GGA-PBEsol run on TiPtSi2 (Pmn21), (100) surface, 4.0 Å film finished: average distance from each atom to its closest neighbor = 2.448 Å, slab thickness between the outermost nuclei = 2.269 Å, minimum interatomic distance = 2.416 Å
GGA-PBE run on wurtzite GaN (P63mc), (10-10) surface, 5.6 Å film finished: average distance from each atom to its closest neighbor = 1.859 Å, slab thickness between the outermost nuclei = 3.681 Å, minimum interatomic distance = 1.834 Å
LDA run on K2Se3 (Cmc21), (110) surface, 6.0 Å film finished: average distance from each atom to its closest neighbor = 2.691 Å, slab thickness between the outermost nuclei = 4.907 Å, minimum interatomic distance = 2.388 Å
GGA-PBEsol run on monoclinic InGaO3 (No. 12), (100) face, 19.0 Å thin film finished: average distance from each atom to its closest neighbor = 1.906 Å, slab thickness between the outermost nuclei = 17.01 Å, minimum interatomic distance = 1.824 Å
GGA-PBEsol run on PtCu2 (I4/mmm), (100) surface, 4.1 Å film finished: average distance from each atom to its closest neighbor = 2.481 Å, slab thickness between the outermost nuclei = 3.304 Å, minimum interatomic distance = 2.414 Å
GGA-PBEsol run on MnV (Pm-3m), (110) surface, 8.0 Å film (remark: doubtful) finished: average distance from each atom to its closest neighbor = 2.396 Å, slab thickness between the outermost nuclei = 6.010 Å, minimum interatomic distance = 2.341 Å
GGA-PBE run on gamma-titanium monoaluminide, (110) face, 12.0 Å thin film finished: average distance from each atom to its closest neighbor = 2.796 Å, slab thickness between the outermost nuclei = 9.927 Å, minimum interatomic distance = 2.783 Å
r2SCAN+D3(BJ) run on ordered Hf0.8Zr0.2Se2 (No. 12), freestanding sheet, 2L finished: average distance from each atom to its closest neighbor = 2.664 Å, distance between the outermost atomic planes = 9.344 Å, average interlayer spacing = 6.219 Å